Relaxed structures from a DFT study of these cases:
- interstitial N in CaSi2 (R-3m)
- interstitial N next to a vacancy of Ca in CaSi2 (R-3m)
- off-center N on Si's site in CaSi2 (R-3m)

They can include metastable forms and reference structures, such as a clean host or a free molecule. Learned potentials proposed many of the starting structures, and made any amorphous part.

A periodic cell (Ca64NSi127), relaxed in r2SCAN:
192
Lattice="7.7393 13.4049 0 7.7393 -13.4049 0 0 -8.9366 -20.207" pbc="T T T"
Si 7.595 -19.547 -20.038
Si 6.217 -17.161 -20.038
Si 3.946 -13.451 -19.852
Si 1.933 -9.965 -19.852
Si 9.672 -16.757 -19.83
Si 7.753 -13.449 -19.822
Si 11.646 -13.349 -19.807
Si 5.793 -10.06 -19.81
Si 9.668 -10.068 -19.804
Si 13.568 -9.995 -19.812
Si 3.838 -6.669 -19.822
Si 7.724 -6.701 -19.804
Si 11.576 -6.721 -19.814
Si 9.737 -3.359 -19.812
Si 5.872 -3.347 -19.807
Si 7.776 0.021 -19.798
Ca 7.772 -15.674 -17.817
Ca 5.825 -12.314 -17.803
Ca 9.678 -12.306 -17.793
Ca 3.857 -8.906 -17.803
Ca 7.735 -8.939 -17.786
Ca 11.608 -8.942 -17.788
Ca 5.791 -5.573 -17.793
Ca 9.669 -5.583 -17.788
Ca 1.921 -5.54 -17.817
Ca 11.693 -2.27 -17.849
Ca 3.896 -2.219 -17.831
Ca 7.789 -2.222 -17.796
Ca 9.728 1.148 -17.837
Ca 5.839 1.154 -17.796
Ca 7.75 4.559 -17.849
Ca 13.475 -5.625 -17.721
Si 3.882 -11.163 -15.657
Si 5.821 -1.108 -15.653
Si 9.704 -1.112 -15.668
Si 7.758 2.257 -15.668
Si 7.732 -17.877 -15.618
Si 5.819 -14.539 -15.649
Si 9.686 -14.527 -15.642
Si 7.747 -11.172 -15.643
Si 11.617 -11.173 -15.642
Si 1.928 -7.799 -15.649
Si 5.808 -7.812 -15.643
Si 9.675 -7.819 -15.639
Si 13.554 -7.821 -15.627
Si 3.871 -4.456 -15.642
Si 7.742 -4.46 -15.642
Si 11.613 -4.459 -15.627
Si 7.751 -15.64 -14.682
Si 5.81 -12.294 -14.703
Si 9.682 -12.291 -14.69
Si 3.867 -8.928 -14.703
Si 7.739 -8.936 -14.687
Si 11.612 -8.939 -14.688
Si 1.94 -5.575 -14.682
Si 5.806 -5.577 -14.69
Si 9.673 -5.582 -14.688
Si 13.541 -5.587 -14.657
Si 3.887 -2.224 -14.693
Si 7.759 -2.222 -14.702
Si 11.619 -2.227 -14.69
Si 5.825 1.128 -14.702
Si 9.685 1.123 -14.713
Si 7.751 4.473 -14.69
Ca 3.87 -11.171 -12.552
Ca 7.741 -17.872 -12.527
Ca 5.808 -14.524 -12.541
Ca 9.678 -14.524 -12.541
Ca 7.741 -11.175 -12.543
Ca 11.614 -11.174 -12.542
Ca 1.935 -7.816 -12.541
Ca 5.802 -7.816 -12.543
Ca 9.676 -7.818 -12.537
Ca 13.544 -7.826 -12.526
Ca 3.87 -4.464 -12.541
Ca 7.739 -4.463 -12.542
Ca 11.604 -4.465 -12.526
Ca 5.811 -1.113 -12.547
Ca 9.677 -1.112 -12.55
Ca 7.745 2.234 -12.55
Si 7.74 -13.406 -10.511
Si 5.802 -10.055 -10.518
Si 9.673 -10.057 -10.512
Si 3.869 -6.701 -10.511
Si 7.736 -6.702 -10.512
Si 11.604 -6.705 -10.501
Si 1.935 -3.351 -10.506
Si 5.8 -3.351 -10.511
Si 9.666 -3.35 -10.506
Si 13.54 -3.352 -10.503
Si 3.868 -0.004 -10.511
Si 7.732 -0.004 -10.511
Si 11.603 -0.001 -10.514
Si 5.801 3.344 -10.506
Si 9.67 3.347 -10.514
Si 7.737 6.7 -10.503
Si 7.738 -15.64 -9.69
Si 5.802 -12.29 -9.701
Si 9.674 -12.289 -9.691
Si 3.866 -8.938 -9.701
Si 7.737 -8.938 -9.698
Si 11.605 -8.942 -9.686
Si 1.934 -5.586 -9.69
Si 5.803 -5.584 -9.691
Si 9.668 -5.586 -9.686
Si 13.54 -5.588 -9.685
Si 3.869 -2.235 -9.686
Si 7.73 -2.237 -9.683
Si 11.602 -2.235 -9.69
Si 5.797 1.111 -9.683
Si 9.664 1.111 -9.694
Si 7.735 4.463 -9.69
Ca 7.735 -11.172 -7.668
Ca 5.801 -7.822 -7.668
Ca 3.868 -4.471 -7.656
Ca 11.599 -4.473 -7.655
Ca 1.932 -1.117 -7.656
Ca 9.657 -1.13 -7.657
Ca 13.537 -1.12 -7.669
Ca 7.719 2.226 -7.657
Ca 11.591 2.224 -7.686
Ca 5.796 5.579 -7.655
Ca 9.668 5.581 -7.669
Ca 7.737 8.935 -7.662
Ca 9.665 -7.825 -7.648
Ca 7.731 -4.479 -7.639
Ca 5.792 -1.124 -7.639
Ca 3.856 2.233 -7.639
Si 5.778 -10.069 -5.555
Si 7.729 -13.408 -5.522
Si 9.655 -10.055 -5.492
Si 3.862 -6.71 -5.522
Si 7.729 -6.718 -5.492
Si 11.599 -6.708 -5.497
Si 1.934 -3.352 -5.509
Si 5.805 -3.365 -5.485
Si 9.655 -3.372 -5.493
Si 13.538 -3.354 -5.514
Si 3.858 0.007 -5.485
Si 7.716 -0.014 -5.497
Si 11.586 -0.026 -5.529
Si 5.777 3.345 -5.493
Si 9.64 3.344 -5.529
Si 7.734 6.699 -5.514
Si 7.715 -11.175 -4.576
Si 5.789 -7.838 -4.576
Si 3.865 -4.482 -4.557
Si 11.605 -4.472 -4.554
Si 1.92 -1.115 -4.557
Si 9.657 -1.133 -4.553
Si 13.534 -1.115 -4.569
Si 7.716 2.227 -4.553
Si 11.569 2.211 -4.611
Si 5.799 5.584 -4.554
Si 9.671 5.576 -4.569
Si 7.737 8.935 -4.565
Si 9.661 -7.827 -4.543
Si 7.73 -4.506 -4.519
Si 5.779 -1.132 -4.529
Si 3.833 2.245 -4.519
Ca 5.711 -10.108 -2.498
Ca 7.729 -13.381 -2.405
Ca 3.885 -6.723 -2.405
Ca 11.604 -6.705 -2.39
Ca 5.807 -3.437 -2.362
Ca 9.674 -3.387 -2.386
Ca 1.941 -3.348 -2.414
Ca 13.551 -3.342 -2.419
Ca 3.796 0.045 -2.362
Ca 7.708 -0.018 -2.408
Ca 11.606 0.009 -2.412
Ca 9.681 3.344 -2.412
Ca 5.773 3.368 -2.386
Ca 7.751 6.704 -2.419
Ca 9.49 -9.923 -2.277
Ca 7.761 -6.927 -2.277
N 7.203 -9.246 -0.966
Si 9.73 -5.597 -0.352
Si 7.731 -2.261 -0.396
Si 3.855 -2.242 -0.404
Si 11.635 -2.196 -0.406
Si 5.777 1.123 -0.396
Si 9.644 1.1 -0.411
Si 13.576 1.183 -0.366
Si 3.888 4.522 -0.352
Si 7.786 4.472 -0.406
Si 11.683 4.463 -0.366
Si 5.837 7.838 -0.391
Si 9.707 7.819 -0.399
Si 7.755 11.199 -0.399
Si 5.875 -5.793 -0.334
Si 1.79 1.282 -0.334

A periodic cell (Ca64NSi127), relaxed in r2SCAN:
192
Lattice="7.7393 13.4049 0 7.7393 -13.4049 0 0 -8.9366 -20.207" pbc="T T T"
Si 7.71 -20.124 -19.807
Si 5.825 -16.788 -19.839
Si 9.643 -16.787 -19.817
Si 3.869 -13.405 -19.814
Si 7.735 -13.416 -19.805
Si 11.593 -13.434 -19.795
Si 5.793 -10.052 -19.805
Si 9.656 -10.064 -19.786
Si 13.52 -10.096 -19.763
Si 1.917 -10.02 -19.839
Si 3.828 -6.714 -19.817
Si 7.706 -6.702 -19.795
Si 11.56 -6.702 -19.763
Si 5.745 -3.385 -19.819
Si 9.655 -3.355 -19.81
Si 7.726 -0.015 -19.81
Ca 7.735 -15.644 -17.783
Ca 5.805 -12.288 -17.786
Ca 9.671 -12.296 -17.774
Ca 3.863 -8.938 -17.783
Ca 7.731 -8.935 -17.774
Ca 11.597 -8.944 -17.768
Ca 1.917 -5.596 -17.783
Ca 5.774 -5.595 -17.782
Ca 9.646 -5.58 -17.771
Ca 13.529 -5.595 -17.781
Ca 3.846 -2.256 -17.782
Ca 7.715 -2.248 -17.797
Ca 11.616 -2.243 -17.805
Ca 5.795 1.09 -17.771
Ca 9.67 1.128 -17.805
Ca 7.724 4.46 -17.781
Si 9.675 -1.116 -15.652
Si 7.736 -17.875 -15.632
Si 5.808 -14.521 -15.639
Si 9.675 -14.525 -15.627
Si 3.873 -11.168 -15.639
Si 7.743 -11.168 -15.631
Si 11.611 -11.175 -15.628
Si 1.931 -7.822 -15.632
Si 5.802 -7.818 -15.627
Si 9.671 -7.816 -15.628
Si 13.543 -7.82 -15.63
Si 3.861 -4.473 -15.627
Si 7.729 -4.468 -15.631
Si 11.607 -4.465 -15.638
Si 5.8 -1.126 -15.631
Si 7.741 2.23 -15.638
Si 7.739 -15.641 -14.68
Si 5.808 -12.286 -14.686
Si 9.676 -12.29 -14.676
Si 3.868 -8.936 -14.68
Si 7.738 -8.934 -14.676
Si 11.609 -8.937 -14.678
Si 1.929 -5.589 -14.676
Si 5.798 -5.583 -14.673
Si 9.672 -5.578 -14.679
Si 13.54 -5.584 -14.681
Si 3.868 -2.241 -14.673
Si 7.744 -2.232 -14.688
Si 11.612 -2.228 -14.693
Si 5.81 1.111 -14.679
Si 9.681 1.117 -14.693
Si 7.739 4.464 -14.681
Ca 7.74 -17.87 -12.527
Ca 5.818 -14.511 -12.534
Ca 9.685 -14.519 -12.526
Ca 3.885 -11.165 -12.534
Ca 7.752 -11.164 -12.533
Ca 11.626 -11.168 -12.535
Ca 1.938 -7.821 -12.527
Ca 5.812 -7.811 -12.526
Ca 9.684 -7.806 -12.535
Ca 13.551 -7.816 -12.535
Ca 3.864 -4.471 -12.514
Ca 7.746 -4.449 -12.529
Ca 11.619 -4.444 -12.537
Ca 5.824 -1.121 -12.529
Ca 9.696 -1.105 -12.548
Ca 7.765 2.231 -12.537
Si 7.762 -13.391 -10.513
Si 5.827 -10.041 -10.513
Si 9.698 -10.04 -10.528
Si 3.876 -6.713 -10.485
Si 7.752 -6.674 -10.523
Si 11.628 -6.671 -10.535
Si 5.801 -3.353 -10.487
Si 1.929 -3.34 -10.485
Si 9.695 -3.315 -10.513
Si 13.563 -3.327 -10.493
Si 3.901 -0.004 -10.523
Si 7.781 0 -10.513
Si 11.637 0.016 -10.517
Si 5.841 3.352 -10.535
Si 9.704 3.356 -10.493
Si 7.753 6.71 -10.505
Si 11.648 -8.914 -9.763
Si 7.746 -15.605 -9.651
Si 5.834 -12.271 -9.693
Si 9.711 -12.278 -9.72
Si 3.902 -8.948 -9.651
Si 7.766 -8.909 -9.72
Si 1.945 -5.58 -9.676
Si 5.809 -5.595 -9.672
Si 13.56 -5.568 -9.694
Si 9.691 -5.549 -9.719
Si 3.863 -2.225 -9.672
Si 7.745 -2.231 -9.688
Si 11.633 -2.204 -9.676
Si 5.845 1.114 -9.719
Si 9.712 1.123 -9.676
Si 7.762 4.474 -9.694
Ca 7.841 -11.112 -7.702
Ca 9.745 -7.761 -7.743
Ca 7.738 -4.479 -7.665
Ca 11.631 -4.435 -7.665
Ca 5.795 -1.113 -7.665
Ca 9.672 -1.118 -7.653
Ca 7.779 2.237 -7.665
Ca 3.956 2.267 -7.743
Ca 5.813 5.59 -7.683
Ca 9.7 5.58 -7.657
Ca 7.748 8.962 -7.657
Ca 5.867 -7.873 -7.619
Ca 3.87 -4.468 -7.64
Ca 1.92 -1.036 -7.619
Ca 13.558 -1.035 -7.593
Ca 11.687 2.205 -7.593
Si 9.899 -9.924 -5.811
Si 3.927 -6.776 -5.496
Si 7.75 -6.739 -5.533
Si 11.644 -6.644 -5.545
Si 5.806 -3.35 -5.514
Si 9.665 -3.371 -5.519
Si 1.9 -3.265 -5.496
Si 13.562 -3.311 -5.513
Si 3.844 0.028 -5.533
Si 7.718 0.002 -5.519
Si 11.554 -0.032 -5.473
Si 9.718 3.347 -5.513
Si 5.872 3.352 -5.545
Si 7.769 6.72 -5.53
Si 7.524 -12.97 -5.281
Si 6.073 -10.457 -5.281
Si 9.733 -7.82 -4.675
Si 3.898 2.286 -4.675
Si 3.87 -4.468 -4.564
Si 7.733 -4.501 -4.575
Si 11.632 -4.433 -4.57
Si 5.773 -1.106 -4.575
Si 9.619 -1.149 -4.559
Si 7.781 2.236 -4.57
Si 5.825 5.597 -4.602
Si 9.691 5.578 -4.565
Si 7.741 8.955 -4.565
Si 5.893 -7.985 -4.537
Si 13.507 -1.105 -4.529
Si 1.836 -0.958 -4.537
Si 11.601 2.197 -4.529
N 7.137 -11.519 -4.173
Ca 9.18 -10.339 -3.044
Ca 7.754 -6.744 -2.459
Ca 11.585 -6.749 -2.467
Ca 3.841 0.034 -2.459
Ca 5.752 3.354 -2.467
Ca 7.568 -13.373 -2.395
Ca 5.746 -10.218 -2.395
Ca 3.896 -6.731 -2.429
Ca 5.798 -3.355 -2.427
Ca 9.66 -3.374 -2.426
Ca 13.528 -3.36 -2.414
Ca 1.923 -3.315 -2.429
Ca 7.712 -0.001 -2.426
Ca 11.544 -0.038 -2.395
Ca 9.658 3.342 -2.414
Ca 7.739 6.702 -2.437
Si 7.75 -8.993 -0.504
Si 1.892 1.154 -0.504
Si 3.797 4.426 -0.488
Si 5.807 -5.601 -0.416
Si 9.662 -5.613 -0.417
Si 11.585 -2.26 -0.385
Si 3.858 -2.224 -0.416
Si 7.727 -2.241 -0.406
Si 5.775 1.121 -0.417
Si 9.639 1.109 -0.385
Si 7.706 4.465 -0.412
Si 11.595 4.457 -0.4
Si 5.785 7.792 -0.412
Si 9.672 7.818 -0.422
Si 7.723 11.165 -0.4
Si 13.481 1.081 -0.315
